At the DFT-PBEsol level, Be diffusion in bulk Rh (remark: the same calculation in r2SCAN missed its lab check) shows a Q = E_f + E_m (E_f = 0 if no defect must form) of 3.36 eV.

According to rev-vdW-DF2//r2SCAN+rVV10, the reaction Zr* + 4 F* + 2 CH3SH(g) → Zr vacancy + ZrF2(SCH3)2(g) + 2 HF(g) at a top Zr atom (originally bonded to 6 F; already out on the surface, 6.4 Å from its lattice site) on ZrO2(-111) (monoclinic, fluorinated surface, 18.0 F/nm²) (in a rebuilt form of the surface, 1.33 nm² cell) (remark: r2SCAN+rVV10 missed its lab check on which materials etch; the surface has many rebuilt forms, and lower ones may exist; the surface is metastable, as it has a lower form) has an overall reaction energy, normalised to the number of atoms removed of 3.88 eV.

According to rev-vdW-DF2, an ordered monolayer of the phosphonic acid C6H7O3P (R-PO(OH)2 → RPO3H* + ½ H2, R = phenyl) on bare Ir(111) substrate (5.24 molecules per nm², 2 per cell) (remark: not checked against measurements) has a bare-substrate work function of 5.78 eV.

According to DFT-HSE06, Al on Ge's site in alpha-quartz GeO2 [P3121] (charge +1, spin 1, about C2 symmetry, nucleus: O with 1 Al at 1.84 Å and 1 Ge at 1.86 Å, with the most spin, mean of 2 alike) has an a_iso(¹⁷O) of -25.1 MHz, a uniaxial hyperfine constant b of the oxygen-17 nucleus (A∥ = a + 2b) of -64.3 MHz, a quadrupolar coupling constant χ of oxygen-17 of -13.5 MHz, an asymmetry parameter of the electric-field-gradient (EFG) tensor of 0.67, a spin density integrated over the atom's Voronoi cell of 0.868 electrons and an atomic s spin population ρ_s (PAW sphere) of 0.013 electrons.

At the DFT-r2SCAN level, an O vacancy near the interface of SiO2 on both polar faces of 4H-SiC (1.2 Å into the amorphous SiO2 from interface 2, the C face, (000-1), of 4H-SiC against SiO2, total charge 0, reaction: among the atoms of Si-Si + H2, a step that breaks H-H and forms Si-H and Si-H) (remark: one path at one site in one model; a more direct path may be much lower; only H's modes are counted; not checked against measurements) shows a zero-point vibrational energy (ZPVE) correction to the forward barrier height, with H of 0.067 eV, a ZPE correction to the forward barrier (D) of 0.048 eV, a zero-point shift of the backward barrier, protium of -0.099 eV, a ΔZPE of the reverse barrier with deuterium of -0.070 eV, a ΔZPE of reaction for H of 0.166 eV and a reaction-energy shift from zero-point motion for ²H of 0.117 eV.

According to ωB97M-V/SMD//B3LYP-D4, the wet-etch step in which aqueous HF cleaves the Si-H bond on silicon (modeled as the cluster Si(SiH3)3-H) (6 further explicit waters, etchant at 1 mol/L, associative path) (remark: this method missed its lab check) has a maximum Gibbs energy rise from the reactants or any minimum to a later transition state at 25 °C of 94.9 kJ/mol, a log10 of the pseudo-first-order Eyring rate constant per bond in s⁻¹ at 25 °C and 1 mol/L etchant of -3.8 and a log_10 of the second-order transition-state theory rate constant per bond in M⁻¹ s⁻¹ (25 °C, dilute limit) of -3.8.

According to RPBE//r2SCAN+rVV10, the etch step Br2(g) → Br (on a further Ge) + Br (on the site's own Ge), with the surface's Ge-Ge and Ge-Ge parted, and Ge-H formed (the first reaction of Br2 near the Ge-Ge chain bond of (*Ge)(*GeH)2GeH) on Ge(110) with a monolayer of H (one on each outermost Ge atom) (1.36 nm² cell) (remark: r2SCAN+rVV10 missed its lab check on barriers; another bond may react more easily) has an activation energy E_a with respect to the adsorbed reactant state of 0.67 eV, an E_TS (relative to separated reactants) of 0.61 eV and a reverse barrier height of 0.95 eV.

According to DFT-HSE06, the (Ba_{Hf} + Ti_{Hf}) complex in m-hafnium oxide (charge -3, spin 1/2, about C1 symmetry, nucleus: Hf with 7 O at 2.01 to 2.26 Å, 3.84 Å from the atom with the most spin) (remark: hardly checked against measurements for such a metal; the isotropic part lacks core polarization) has a ¹⁷⁷Hf A-tensor eigenvalue of smallest magnitude of 9.61 MHz, a ¹⁷⁷Hf A-tensor eigenvalue of intermediate magnitude of 9.64 MHz and a principal component of A(¹⁷⁷Hf) with the largest absolute value of 10.9 MHz.

At the DD-PBE0 on r2SCAN geometries level, a single Rb impurity in porous organosilicate glass (SiCOH) with methyl groups numbering two-thirds of the Si atoms (charge 0, mean over cells' lowest sites) (remark: not checked against measurements; the glass is a bond-switching model; charge or spin leaves the guest in some cells) shows a solution energy (atomic Rb reference) of -0.04 eV.

According to DFT-HSE06, the Fe_{Si} defect in zincblende silicon carbide (3C polytype, charge +2, spin 1, about Td symmetry, nucleus: C with 1 Fe at 1.91 Å and 3 Si at 1.92 Å, 1.91 Å from the atom with the most spin, mean of 4 alike) (remark: may be spin-contaminated) has an A(¹³C) principal value (smallest in magnitude) of -6.20 MHz, a middle principal component of the carbon-13 HFC tensor (ordered by magnitude) of -6.20 MHz, a ¹³C hyperfine tensor eigenvalue with the largest absolute value of -25.1 MHz and a core-polarization contribution to the ¹³C isotropic hyperfine coupling constant of 9.86 MHz.

At the HSE06 + transition-state theory with a kT/h prefactor level, an O vacancy near the interface of HfO2 on SiO2 on Si(001) (0.3 Å into the Si from interface 1, the upper (001) face of Si against SiO2, total charge 0, reaction: Si-Si + NH3 → Si-NH2 + H-Si) (remark: one path at one site in one model; the molecule starts bonded to another atom; not checked against measurements) shows a log₁₀ of the forward reaction rate (s⁻¹) including zero-point energy at 125 °C of -33.7 and a log₁₀ of the forward reaction rate (s⁻¹) including zero-point energy at 400 °C of -14.4.

According to ωB97M(2) with measured sublimation enthalpies, the reaction Cu(hfac)(cod)(g) + Zn(C2H5)2(g) → Cu(s) + Zn(C2H5)(hfac)(g) + cod(g) + 1/2 C2H4(g) + 1/2 C2H6(g) (cod: 1,5-cyclooctadiene, hfac: hexafluoroacetylacetonate) (remark: the same calculation in ωB97M-V missed its lab check) has a ΔH_rxn(298 K) of -0.45 eV.

According to BEEF-vdW on rev-vdW-DF2 geometries, an ordered monolayer of the amine C10H6F17N (R-NH2 → RNH2*, R = 1H,1H,2H,2H-perfluorodecyl) on bare wurtzite ZnO(10-10) (1.99 molecules per nm², 1 per cell) (remark: this kind of calculation missed its lab check; such changes were mostly too negative) has a surface-dipole contribution to the work function change on coating (vacuum-level step, no band bending) of -1.13 eV.

According to rev-vdW-DF2//r2SCAN+rVV10, the reaction CuCl* → Cu vacancy + CuCl(g) at a top Cu atom (originally bonded to 3 Br) on CuBr(110) (1.78 nm² cell) (remark: not checked against measurements; the whole slab distorted, so it may not be the real surface) has an energy required for desorption of the etch product of 2.50 eV.

According to rev-vdW-DF2//r2SCAN+rVV10, the reaction SbH3(g) → SbH2* + H* (dissociative adsorption; SbH2 goes to the In atom and H to the P atom) at the two atoms of one dimer (bare In and bare P) on clean InP(001)-2×4 with heterodimers (2.77 nm² cell) (remark: not checked against measurements) has an energy of adsorption of the unreacted species (exothermic taken as negative) of -0.48 eV and a reaction energy relative to the separated reactants of -1.13 eV.

According to PBEsol on r2SCAN geometries, dissolved Pt in NbSi2 [P6222] (rich limits set by the pure elements or spontaneous vacancies, ignoring other compounds) (remark: the same calculation in r2SCAN missed its lab check) has a Q (V_Si mechanism, equilibrium, Nb-rich, from the most stable site) of 2.38 eV and an equilibrium activation energy Q for diffusion via Si vacancies in the Si-rich limit, measured from its lowest-energy site of 4.65 eV.

According to DFT-r2SCAN, Ni_i in amorphous Zr2Al2O7 (charge +1, mean over cells' lowest sites) (remark: a learned potential made the glass) has a Q_B(Ni) of 0.77 e and a M_tot of 1 Bohr magnetons.

According to LAK on r2SCAN geometries, an O atom (bonded to 2 In and 1 Ga; 3.10 Å from the defect) at interstitial H (charge +1; as a hydroxyl; nearest metals Ga at 2.4 Å, Ga at 2.5 Å, Ga at 2.9 Å, Ga at 2.9 Å and In at 3.4 Å) in amorphous In-Ga-Zn-O (In:Ga:Zn = 2:3:1) (remark: such values missed their lab check; a learned potential made the glass) has a ¹⁷O quadrupolar coupling constant C_Q of 4.31 MHz.

At the HSE06 on r2SCAN geometries level, an O atom (bonded to 4 Zn at 1.94 to 2.17 Å) in amorphous In-Ga-Zn-O (In:Ga:Zn = 2:1:3) (defect-free, quenched sample 7) (remark: such values missed their lab check; a learned potential made the glass) shows a ¹⁷O quadrupolar coupling constant C_Q of 3.59 MHz.

According to harmonic transition-state theory on rev-vdW-DF2, the reaction Ru(C6H6)(chd)* → Ru(cyclo[CH2CHCHCHCHCH])(C6H6)* + H* on Al-terminated RuAl(100) precovered with 6.2 CH3 per nm² (1.61 nm² cell, chd: 1,3-cyclohexadiene) (remark: this method missed its lab check on clean surfaces' barriers; may be too fast, as any rise to the separated fragments isn't counted) has a lg(k_fwd/s⁻¹) at 200 °C of 4.3, a lg(k_fwd/s⁻¹) at 300 °C of 5.8 and a lg(k_fwd/s⁻¹) at 400 °C of 6.9.

At the DFT-HSE06 level, the (N_{O} + Sc_{Zr}) complex in monoclinic zirconia [P21/c] (charge +1, spin 1/2, on the O site with 3 Zr at a mean 2.09 Å, about C1 symmetry, nucleus: Sc with 6 O at 2.06 to 2.27 Å and 1 N at 2.13 Å, part of the defect, 2.13 Å from the atom with the most spin) shows a spin density integrated over the atom's Voronoi cell of -0.004 electrons, an atomic s spin population ρ_s (PAW sphere) of -0.001 electrons, a N_p↑ − N_p↓ in the atom's PAW sphere of -0.001 electrons and an integrated d spin density inside the atomic PAW sphere of -0.007 electrons.

At the r2SCAN+rVV10 level, the reaction Al(CH3)2* → AlCH3* + CH3(g) (desorption of a radical) at a surface As atom on otherwise uncovered (110) surface of GaAs (1.35 nm² cell) shows a C–Al bond length before bond breaking of 1.95 Å.

At the r2SCAN on HSE06 geometries level, the Pd_{Al} defect in aluminum nitride (charge +2, spin 1/2, about Cs symmetry, nucleus: Al with 4 N at 1.87 to 1.96 Å, 3.21 Å from the atom with the most spin, mean of 2 alike) (remark: the isotropic part lacks core polarization) shows a ²⁷Al isotropic hyperfine coupling constant of 4.68 MHz and a ²⁷Al anisotropic hyperfine constant b (A∥ = a + 2b) of 0.73 MHz.

At the RPBE ΔSCF on r2SCAN+rVV10 geometries level, an N atom (in C6H18N3Ti; bonded to 2 C and Ti, and to W of the surface) of the adsorbed product of the step Ti(NMe2)4 → Ti(NMe2)3* + NMe2* on 0.5 ML O(3-fold hollow)/W(110)-(2×1) (coverage 0.88 per nm²) (remark: not checked against measurements; the product may have lower forms) shows a N 1s binding energy shift with respect to N bound to 2 C and one Ti in gas-phase TDMAT (work function of the adsorbate-free surface added) of 0.42 eV.

At the HSE06 on r2SCAN+rVV10 geometries level, antipolar o-ZrO2 (Pbca) with 6.25% of cation sites occupied by La and 3.12% by Mo (stress-free, one quasi-random Zr29La2MoO64 cell) (remark: not checked against measurements) shows a highest occupied level relative to that of the polar Pca2_1 phase, aligned at the anions of -0.06 eV and a CBM relative to the polar Pca21 phase's CBM, anion-aligned of -0.07 eV.

At the HSE06 on r2SCAN geometries level, a Ga atom (bonded to 4 O; 2.83 Å from the defect) at interstitial H (charge -1; as a hydroxyl; nearest metals Ga at 2.3 Å, Ga at 2.6 Å, In at 2.7 Å, Ga at 2.8 Å and Ga at 3.1 Å) in a-InGaO (In:Ga = 1:5) (remark: such values missed their lab check; a learned potential made the glass; metals trap two of the electrons, and in HSE06 such forms are almost never as stable as charge +1) shows a ⁷¹Ga quadrupolar coupling constant C_Q of 7.4 MHz.

According to optB88-vdW on rev-vdW-DF2 geometries, an ordered monolayer of the phosphonic acid C10H6F17O3P (R-PO(OH)2 → RPO3H* + H*, R = 1H,1H,2H,2H-perfluorodecyl, H* on a surface anion) on pristine α-Al2O3(1-102) (3.08 molecules per nm², 3 per cell) (remark: this kind of calculation missed its lab check; such changes were mostly too negative; protons moved, so the layer isn't quite the equation's product) has a surface-dipole contribution to the work function change on coating (vacuum-level step, no band bending) of 0.71 eV.

At the r2SCAN+rVV10 on rescaled rev-vdW-DF2 geometries level, stepped Mo(321) with one Mo atom at a depth of 0.7 Å replaced by Rh (remark: the same calculation in rev-vdW-DF2 missed its lab check on pure metals) shows a substitution energy E_sub (Rh on the Mo site, elemental solid reference states) of -0.25 eV and a segregation energy relative to the equivalent site 4.0 Å below the surface (negative if this site is favored) of -0.78 eV.

According to PBEsol on r2SCAN+rVV10 geometries, a freestanding (001)-oriented monoclinic ZrO2 (P21/c) thin film with a thickness of 6 cation layers (2×1 cell, bare, doped with 1 Nb for Zr and 1 N for O per 54 Å² cell, dopants in the middle layers) (remark: not checked against measurements) has a Nb substitution energy, monoclinic NbON consumed and monoclinic ZrO2 produced of 0.558 eV per Nb and an absolute difference in vacuum-level step between the doped and undoped films of 0.16 eV.

According to rev-vdW-DF2, the reaction Hf(CH3O)(MeCp)2(CH3)(NH)* + H* → Hf(CH3O)(MeCp)2(NH)* + CH4* on Hf/N-terminated HfN(100) (remark: this method missed its lab check; a much lower path may exist) has a transition-state energy relative to the separately adsorbed reactants of 2.20 eV.

According to rev-vdW-DF2, Cu(hfac)(cod) adsorbed on Al-terminated θ-CuAl2(001) precovered with 13.7 H per nm² (1.83 nm² cell, cod: 1,5-cyclooctadiene, hfac: hexafluoroacetylacetonate) (remark: this method missed its lab check on clean surfaces; the surface itself rearranges; the layer rearranges into a higher form than its reference, and a lower one may exist; an adsorbed state may be short-lived; it may split as it lands; may include a further rebuilding of the surface) has an E_ad (negative = bound) of -3.09 eV.

At the binary-encounter-Bethe (BEB) theory on Hartree-Fock orbitals with an ωB97M-V threshold level, gaseous RuH(hfac)(CO)2 (name: dicarbonyl(hexafluoroacetylacetonato)hydridoruthenium) (remark: not checked against measurements) shows a maximum total electron-impact ionization cross section of 24.4 Å² and a position of the maximum in the electron ionisation cross-section of 106 eV.